First-principles data

[optB86b-vdW on r2SCAN geometries] TaN [P-6m2], Ni solute, chemical-potential range limited by precipitation of the pure elements or by vacancies forming spontaneously, without other compounds as competing phases (remark: the same calculation in r2SCAN missed its lab check; may not be converged with the cell's size; this route is in doubt): equilibrium activation energy of diffusion by N vacancies, from its most stable site (Ta-rich) = 5.98 eV, equilibrium activation energy of diffusion by N vacancies, from its most stable site (N-rich) = 13.99 eV